First-principles data

compound; symmetry; theory; remark; energy of mixing from LaInO3 and YInO3 in the Pnma structure [meV/atom]
LaY3In4O12; Pm; DFT-LDA; doubtful: it includes the strain energy of another functional's geometry; 6.381